Compound, Space group, Case, Theory, Result
WMoC, P3m1, -, DFT (PBEsol), density of states within about 0.2 eV of the Fermi energy 0.462 states/eV per atom; Fermi-surface average of v_F 6.597 10⁵ m/s
Pd5AuSn2, Amm2, at 8 GPa, DFT (PBE), density of states within about 0.2 eV of the Fermi energy 0.350 states/eV per atom
ReSSe, P-6m2, on the lattice of WSSe, PBE+D3(BJ), density of states within about 0.2 eV of the Fermi energy 0.833 states/eV per atom; spin polarisation of the electronic states near the Fermi level 15.00 %; maximum local spin moment 0.364 μ_B
Ni2GeSi, No. 11, -, DFT-LDA, density of states within about 0.2 eV of the Fermi energy 0.289 states/eV per atom
Hf2VTiN4, No. 65, with the lattice vectors of Hf2ZrTiN4, DFT-LDA, density of states within about 0.2 eV of the Fermi energy 0.444 states/eV per atom; spin polarisation of the electronic states near the Fermi level -1.56 %; maximum local spin moment 1.329 μ_B
CaHgI3, No. 161, -, WC, density of states within about 0.2 eV of the Fermi energy 0.470 states/eV per atom
Hg2SSe, No. 38, -, rev-vdW-DF2, density of states within about 0.2 eV of the Fermi energy 0.386 states/eV per atom; Fermi-surface average of v_F 6.284 10⁵ m/s
ZrMoGeSi3, No. 38, -, DFT (PBE), density of states within about 0.2 eV of the Fermi energy 0.393 states/eV per atom
GaSb, No. 119, -, DFT-LDA, density of states within about 0.2 eV of the Fermi energy 0.397 states/eV per atom; Fermi-surface average of v_F 11.80 10⁵ m/s
nickeline (NiAs), No. 194, -, DFT-LDA, density of states within about 0.2 eV of the Fermi energy 0.605 states/eV per atom; Fermi-surface average of v_F 5.248 10⁵ m/s
Mn3Cu3Sn2, No. 99, -, LDA (VWN), density of states within about 0.2 eV of the Fermi energy 0.739 states/eV per atom; spin polarisation of the electronic states near the Fermi level -18.79 %; maximum local spin moment 2.588 μ_B
PbSiGe2, No. 115, "+4.5% shear, axes [100] and [001]", DFT (PBEsol), density of states within about 0.2 eV of the Fermi energy 0.100 states/eV per atom; E(ε) − E(0) 5.943 meV/atom; tangential stress 1.670 GPa